First-principles data

| crystal | case | functional | remark | quadrupole coupling constant C_Q of ¹¹⁵In [MHz] |
|---|---|---|---|---|
| low-density amorphous structure of InGaZnO4 at 5.53 grams per cubic centimetre | In atom (bonded to 5 O; 3.16 Å from the defect) at an O vacancy holding two H (charge +2; as one H on metal and a hydroxyl; the missing O was bonded to 3 In and 1 Ga; nearest metals Ga at 1.9 Å, In at 2.3 Å, In at 2.4 Å, In at 2.6 Å and In at 3.5 Å) | HSE06 on r2SCAN geometries | such values missed their lab check, which had only other elements; a learned potential made the glass; includes a lasting rearrangement of the glass | 382 |